Calculated properties

InAl₄P₅(100) surface in I-4 (17.5-Å-thick slab) was studied in rMS-RPBEl (remark: doubtful: it includes the strain energy of another functional's geometry), where its E_surf equals 1.5 J/m^2.
B-tantalum(V) oxide(001) surface (8.1-Å-thick slab) was studied in SevenNet-l3i5+D3(BJ) (machine-learned potential), where its E_surf equals 1.7 J/m^2.
Hf₆CuTe₂(10-10) surface in P-62m (13.0-Å-thick slab) was studied in r²SCAN+D3(BJ)-ATM, where its E_surf equals 1.6 J/m^2.
RhCo₃(311) surface in Pm-3m (6.5-Å-thick slab) was studied in HSE06 (remark: doubtful: it includes the strain energy of another functional's geometry), where its E_surf equals 2.0 J/m^2.
Within PBEsol, InGaAsSb(110) surface in P222₁ (8.6-Å-thick slab) is found to have an E_surf of 0.5 J/m^2.
MgSc₂N(10-10) surface in P6₃/mmc (5.5-Å-thick slab) was studied in PBEsol, where its E_surf equals 1.4 J/m^2.
BaAg₂Sb₂(110) surface in P4/nmm (9.5-Å-thick slab) was studied in optB88-vdW (remark: doubtful: it includes the strain energy of another functional's geometry), where its E_surf equals 0.7 J/m^2.
Within PET-OMat-S (machine-learned potential), AuNi₃Sn₃(010) surface in Cm (8.0-Å-thick slab) is found to have an E_surf of 1.1 J/m^2.
Fe₃Pt₂(001) surface in I4/mmm (9.2-Å-thick slab) was studied in WC (remark: doubtful: it includes the strain energy of another functional's geometry), where its E_surf equals 3.0 J/m^2.
SrLa₄Ag₅(110) surface in P4/mmm (8.0-Å-thick slab) was studied in PET-MAD-S 1.6 (machine-learned potential) (remark: doubtful: the cells may differ in a second way, such as a distortion that only some of them made, so their differences needn't come from the stated change), where its E_surf equals 0.8 J/m^2.
Within PBEsol, Na₃Sr₃Sb₂Bi(10-10) surface in P-62m (7.1-Å-thick slab) is found to have an E_surf of 0.7 J/m^2.
Within r²SCAN+rVV10, iron(II) diphosphate(010) surface in C2/m (4.0-Å-thick slab) is found to have an E_surf of 0.9 J/m^2.